We ran ωB97X-D3(BJ) on the transition state of the gas-phase protolysis Cu(P(CH3)3)Cp + N2H4 → Cu(P(CH3)3)(NH2NH) + CpH (singlet path) and found that its breaking Cu–C bond length is 2.74 Å, its breaking-bond Cu-C MBO is 0.20, its breaking H–N bond length is 1.66 Å, its breaking-bond H-N MBO is 0.20, its incipient Cu–N bond distance is 1.89 Å and its Mayer bond order between the bond-forming Cu and N atoms is 0.81.